Simulation summary

We ran ωB97X-D3(BJ) on gaseous Bi(vinyl)3⁺ (doublet, cation of: trivinylbismuth) and found that its smallest bismuth–carbon internuclear separation (central atom to ligand) is 2.169 Å, its longest center-to-ligand Bi–C distance is 2.181 Å, its min ∠C-Bi-C is 107 deg and its widest C–Bi–C angle is 108 deg. We ran PBE0-D3(BJ) on gaseous BiMe2(NiPr2) and found that its shortest Bi-C distance, centre to ligand is 2.245 Å, its longest Bi–C distance from central atom to ligand is 2.256 Å, its Bi-N bond distance, center to ligand is 2.138 Å, its IAO charge on the central Bi is 0.85 e and its q_Bader(Bi), central atom is 1.15 e.